TiPdAu6 (C2/m), uniaxial strain ∥ [100]: +2%, transverse dimensions constant; EAM (force field); strain energy per atom: 3.857 meV/atom; uniaxial stress (tension positive): 3.526 GPa
Hf3ZrS8 (R-3m), uniaxial strain ε = +3.6% along [1-100]; SevenNet-l3i5+D3(BJ) (machine-learned potential); strain energy per atom: 9.953 meV/atom; uniaxial stress (tension positive): 4.009 GPa
Ba3Sn2O7 (Cmmm), biaxial ε∥ = -2.4%, (100) plane; PBEsol; strain energy per atom: 8.610 meV/atom; mean in-plane stress (negative in compression): -3.704 GPa
CdSe (P42/mnm), biaxial ε∥ = +4.5%, (100) plane; HSE06 (remark: doubtful: two programs disagree under PBEsol); strain energy per atom: 20.75 meV/atom
skippenite (Bi2Se2Te) (R-3m), uniaxial strain ∥ [0001]: +3.6%, transverse dimensions constant; GFN1-xTB (tight binding); strain energy per atom: 3.628 meV/atom; uniaxial stress (tension positive): 0.990 GPa
Na2CO3 (P63/mmc), -1.5% biaxial strain in the (0001) plane; BEEF-vdW; strain energy per atom: 2.700 meV/atom; mean in-plane stress (negative in compression): -2.094 GPa
In6WO12 (R-3), +1.8% [1-100]/[0001] shear strain; PET-OMAD-S (machine-learned potential); strain energy per atom: 0.952 meV/atom; shear stress σs: 1.365 GPa
K2SrCd2Te4 (C2/m), biaxial ε∥ = -0.8%, (010) plane; PBEsol; strain energy per atom: 0.683 meV/atom; mean in-plane stress (negative in compression): -0.314 GPa
In2B2Al3As7 (R3m), biaxial ε∥ = -3%, (0001) plane; LAK; strain energy per atom: 20.34 meV/atom; mean in-plane stress (negative in compression): -5.006 GPa
Cd5MgSe4Te2 (P3m1), uniaxial strain ε = +1.6% along [11-20]; PBEsol; strain energy per atom: 0.864 meV/atom; uniaxial stress (tension positive): 0.633 GPa
MgVBr6 (R-3), biaxial ε∥ = -1.5%, (0001) plane; MACE-MPA-0 (machine-learned potential); strain energy per atom: 1.305 meV/atom; mean in-plane stress (negative in compression): -0.521 GPa
Cr5NiTe8 (P2/m), biaxial ε∥ = -1%, (001) plane; MACE-MPA-0 (machine-learned potential); strain energy per atom: 1.216 meV/atom; mean in-plane stress (negative in compression): -0.818 GPa